Simulation summary

Within DFT-HSE06, BaHg2F6 (I4/mmm, no. 139) is found to have a calculated Eg^dir of 3.77 eV.